Calculated properties

## Sr$_{4}$Ag (space group I4/m)
r2SCAN-L results
density of states within about 0.2 eV of the Fermi level: 1.238 states/eV per atom

## RuGa$_{2}$Al$_{6}$ (space group P31m)
DFT-r2SCAN results
lattice constant a: 7.101 Å
lattice constant c: 3.261 Å

## Y2RhNiAl (space group Imm2), (100) surface, 4.1 Å film
DFT-r2SCAN results
work function: 3.25 eV

## La$_{4}$SnSbSe$_{2}$ (space group P2/m), neutral Sb$_\text{Se}$ defect (site 2 of 2), 32-atom simulation cell, with respect to the elemental phases
MACE-MPA-0 (machine-learned potential) results
formation energy: 1.54 eV

## CsRbCd2P2 (space group P-3m1), neutral Cd-on-P antisite, 24-atom cell
r2SCAN+D4 results
remark: doubtful: the moment doesn't fit the electron count, so bands are partly filled on this k-mesh
net spin moment of the cell: 1.111 μB
largest spin moment on one atom: 0.097 μB

## Fe$_{5}$GaAl$_{2}$ (space group I4/mmm), neutral V$_\text{Fe}$ defect (next to 4 Al, 2 Fe and 2 Ga), calculated in a cell of 32 atoms
DFT-r2SCAN results
remark: doubtful: it relaxed to a cell whose proportions differ from the given one's by over 8%
density of states within about 0.4 eV of the Fermi level: 0.622 states/eV per atom
spin polarisation near the Fermi level: -41.02 %
net spin moment of the cell: 45.36 μB
largest spin moment on one atom: 2.781 μB

## Zr2NiCu (space group P21/m), (010) surface, 8.3 Å film
r2SCAN+rVV10 results
surface energy: 2.21 J/m²

## Rh$_{8}$CoNi (space group P2/m)
DFT-HSE06 results
remark: doubtful
formation energy: -0.07 eV per atom

## (100)-oriented Ta$_{4}$Ru surface (space group I4/m), slab thickness = 3.6 Å
DFT-r2SCAN results
density of states within about 0.2 eV of the Fermi level: 0.956 states/eV per atom

## In$_{2}$Ga$_{2}$BAs$_{5}$ (space group R3m), Si$_\text{As}$ defect (next to 1 Ga and 3 In), x_Si = 5%
DFT-r2SCAN results
lattice constant a: 4.003 Å
lattice constant c: 50.05 Å
mean distance from the doped site to its 4 nearest neighbours: 2.486 Å
change in volume per atom: -0.414 %

## In$_{3}$Ga$_{5}$Al$_{2}$P$_{6}$As$_{4}$ (space group C2)
DFT-PBEsol results
remark: doubtful: it relaxed to a cell whose proportions differ from the given one's by over 8%
hole mass (harmonic mean over directions): 0.165 m_e
energy of mixing from In4AlP3As2 and Ga4AlP3As2 in the I-4m2 structure: 13.32 meV/atom

## Ba$_{2}$MnAs$_{2}$O$_{8}$ (space group P$\bar{1}$), neutral V$_\text{O}$ defect (site 2 of 4), calculated in a cell of 26 atoms
r2SCAN+rVV10 results
remark: doubtful: it relaxed to a cell whose proportions differ from the given one's by over 8%
net spin moment of the cell: 10 μB
largest spin moment on one atom: 4.258 μB